Simulation summary

ScAlCO (R-3m, #166); HSE06; theoretical band-gap energy: 1.2 eV
CaC2S2O6F6 (R-3, #148); an optimally tuned hybrid; theoretical band-gap energy: 11.6 eV
β-NaFeO2-type CdGeN2; HSE06; theoretical band-gap energy: 2.3 eV
ordered CdTe0.25Se0.75 (Pmm2, #25); HSE06; theoretical band-gap energy: 1.3 eV
NbFe4Au (F-43m); r2SCAN+rVV10; theoretical band-gap energy: 0.0 eV
antiperovskite Sr3GeO (Pnma, #62); DD-r2SCANH with spin-orbit coupling; theoretical band-gap energy: 0.9 eV
TaAl2 (I41/amd); r2SCAN; theoretical band-gap energy: 0.0 eV
Be2Sn2SbP3 (C2, #5); HSE06; theoretical band-gap energy: 1.0 eV
monoclinic ScOF (P21/c); DD-RSH-CAM; theoretical band-gap energy: 8.4 eV
Ge(TeO3)2 (P21/c, #14); HSE06; theoretical band-gap energy: 5.4 eV
Ga2GeO5 (Pnnm, #58); HSE06; theoretical band-gap energy: 4.5 eV
Ca2SnO4 (Pbam); HSE06; theoretical band-gap energy: 4.5 eV; vs measured: band gap = 5.05 eV